Calculated properties

Within rev-vdW-DF2, the reaction CpH* → (Cp)* + H* on Ni(111) is found to have a TS C···H distance (bond cleavage) of 1.42 Å, an imaginary frequency of the transition state (magnitude, rigid slab) of 848 cm-1, a net Bader charge of the adsorbate at the transition state of -0.32 e and a ΔE_ZPE‡ for the forward reaction of -0.14 eV.
the reaction Rh(MeCp)(chd)* + O* → Rh(cyclo[CH2CHCHCHCHCH])(MeCp)* + OH* on Rh(111) (chd: 1,3-cyclohexadiene) was studied in rev-vdW-DF2, where its TS C···H distance (bond cleavage) equals 1.31 Å, its length of the forming H-O bond in the transition state equals 1.32 Å, its imaginary frequency of the transition state (magnitude, rigid slab) equals 1147 cm-1, its net Bader charge of the adsorbate at the transition state equals -0.39 e and its ΔE_ZPE‡ for the forward reaction equals -0.13 eV.
conversion of the ring species cyclo[CH2CH2CH2CH2CH2]* to cyclo[CH2CH2CH2CH2CH]* with release of H* onto Mo(111) was studied in rev-vdW-DF2, where its TS C···H distance (bond cleavage) equals 1.50 Å, its imaginary frequency of the transition state (magnitude, rigid slab) equals 779 cm-1, its net Bader charge of the adsorbate at the transition state equals -0.35 e and its ΔE_ZPE‡ for the forward reaction equals -0.15 eV.
CH3N(CH3)CH2CH2NCH3(ads) → CH3N(CH3)CH2CHNCH3(ads) + H(ads) on Si-terminated CoSi2(111) was studied in rev-vdW-DF2, where its TS C···H distance (bond cleavage) equals 1.59 Å, its imaginary frequency of the transition state (magnitude, rigid slab) equals 611 cm-1, its net Bader charge of the adsorbate at the transition state equals -1.02 e and its ΔE_ZPE‡ for the forward reaction equals -0.20 eV.
the loss of one H atom from adsorbed CH3C(CH)O to the Ru(10-15) surface, leaving CH3C(C)O* and H* was studied in rev-vdW-DF2, where its TS C···H distance (bond cleavage) equals 1.43 Å, its imaginary frequency of the transition state (magnitude, rigid slab) equals 602 cm-1, its net Bader charge of the adsorbate at the transition state equals -0.89 e and its ΔE_ZPE‡ for the forward reaction equals -0.15 eV.
Within rev-vdW-DF2, acac(ads) → CH3C(O)CC(CH3)O(ads) + H(ads) on RhAl(110) with mixed Al/Rh termination (acac: acetylacetonate) is found to have a TS C···H distance (bond cleavage) of 1.57 Å, an imaginary frequency of the transition state (magnitude, rigid slab) of 894 cm-1, a net Bader charge of the adsorbate at the transition state of -1.19 e and a ΔE_ZPE‡ for the forward reaction of -0.13 eV.
Within rev-vdW-DF2, the reaction Cu(hfac)2* → Cu(CF3C(O)CC(CF3)O)(hfac)* + H* on Al-terminated θ-CuAl2(001) precovered with 3.8 C2H5 per nm² (1.83 nm² cell, hfac: hexafluoroacetylacetonate) (remark: the barrier may be too high, as the path starts above the reactants' lowest state; the layer rearranges into a higher form than its reference, and a lower one may exist) is found to have a TS C···H distance (bond cleavage) of 1.70 Å, an imaginary frequency of the transition state (magnitude, rigid slab) of 262 cm-1, a net Bader charge of the adsorbate at the transition state of -5.52 e and a ΔE_ZPE‡ for the forward reaction of -0.19 eV.
the reaction Cu(iPr-amd)* + O* → Cu(CH3CH(CH3)NC(CH3)NC(CH3)CH3)* + OH* on Cu(111) (iPr-amd: N,N'-diisopropylacetamidinate) was studied in rev-vdW-DF2, where its TS C···H distance (bond cleavage) equals 1.28 Å, its length of the forming H-O bond in the transition state equals 1.32 Å, its imaginary frequency of the transition state (magnitude, rigid slab) equals 1016 cm-1, its net Bader charge of the adsorbate at the transition state equals -0.64 e and its ΔE_ZPE‡ for the forward reaction equals -0.17 eV.